First-principles data

## cubic TiPtSi (F-43m, No. 216)
GW (G0W0@PBE) results
calculated band-gap energy: 1.3 eV